DFT results

compound & space group & system & functional & remark & electron effective mass [m_e] \\
\hline
K2TeI4 & I4/mmm & - & DFT (PBEsol) & - & 0.42 \\
ferric arsenate & #31 & - & DFT (r2SCAN) & not the ground state & 3.08 \\
BiMg2KRbSb & #44 & - & r2SCAN+rVV10 & - & 0.13 \\
SnIn2O5 & #63 & - & DFT (PBEsol) & - & 0.20 \\
o-silicon diphosphide & #62 & - & r2SCAN+rVV10 & doubtful & 0.34 \\
ZnMgCd2Y4As4O4 & #121 & - & DFT (LDA) & doubtful & 1.07 \\
boron antimonide & #136 & - & DFT (r2SCAN) & - & 0.36 \\
Zn3BeSe3S & #160 & - & GLLB-SC & - & 0.18 \\
U2SO3Cl4 & #160 & - & HSE06+D3(BJ) & doubtful & 7.90 \\
In3GaAl3N7 & Cm & - & mBJ & - & 0.23 \\
GaSc4N5 & #71 & - & DFT (PBEsol) & - & 0.27 \\
SnPbK2As2 & #156 & - & DFT (PBEsol) & - & 0.19 \\
TlYSeTe & #187 & - & hybrid DFT (HSE06) & - & 0.39 \\
Al2Si2O7 & #14 & - & DFT (PBEsol) & - & 0.42 \\
InSiTe3 & - & nanosheet & DFT (r2SCAN) & - & 0.35 \\
BiSb3S2Se4 & #6 & - & rVV10 & - & 0.23 \\
Zn4CaSr3O8 & #6 & - & DFT (r2SCAN) & - & 0.34 \\
Cs2MoOBr5 & I4mm & - & r2SCAN+D3(BJ) & - & 1.87 \\
Pb2ZrSnO6 & R3 & - & DFT (PBEsol) & - & 0.37 \\
HgSnCs2Br6 & #148 & - & hybrid DFT (HSE06) & doubtful & 0.21 \\
Ca6SeTe5 & #12 & - & SOGGA11 & doubtful & 0.34 \\
HfGeN2O & #9 & - & SG4 & - & 0.70 \\
Sn2CaS5 & #59 & nanosheet, thickness of 3 layers & HSE06+D3(BJ) & - & 0.28 \\
Sn3SiGe4C8 & Fmm2 & - & DFT (r2SCAN) & - & 0.36 \\
SnSi3S4Te4 & P1 & - & rev-vdW-DF2 & - & 1.11 \\
Mg2BiSbN4 & Pmn21 & - & mBJ & - & 0.55 \\
NiCO5 & #1 & nanosheet, layer count 1 & LDA+U & doubtful: the run may have ended in a false, metastable or unconverged electronic or spin state & 1.85 \\
WMg4Te3O16 & #5 & - & DFT (PBEsol) & - & 0.48 \\
K4NaLiB2P4 & Cm & - & AM05 & - & 0.88 \\
ZnCsAs & #187 & - & r2SCAN+SOC & - & 0.09 \\
Cs2NbSeCl5 & I4mm & - & GAM & - & 2.80 \\
Ga2SiO5 & #63 & - & DFT (r2SCAN) & - & 0.35 \\